Q: What does r2SCAN+rVV10 give for wurtzite AlN with Be on 25% of the cation sites and Si on 25% of the cation sites (stress-free, one quasi-random Al24Be12Si12N48 cell, uniform polarization reversal through the layered hexagonal structure) (remark: this method missed its lab check; real films switch at far lower fields)?
A: The intrinsic switching field from the maximum slope of the energy path, forward is 40.6 MV/cm and the intrinsic coercive field for backward switching, from the steepest slope of the energy path is 40.6 MV/cm.

Task: estimate the r2SCAN result for GaN (wurtzite), Zn content 16.7% and Si content 16.7% of cation sites ((0001) film, -2% biaxial strain, Ga$_{32}$Zn$_{8}$Si$_{8}$N$_{48}$ SQS cell, homogeneous polarization switching via the h-BN-like structure) (remark: the same calculation in r2SCAN+rVV10 missed its lab check; real films switch at far lower fields).
Answer: intrinsic switching field from the maximum slope of the energy path, forward 54.1 MV/cm and intrinsic coercive field for backward switching, from the steepest slope of the energy path 53.4 MV/cm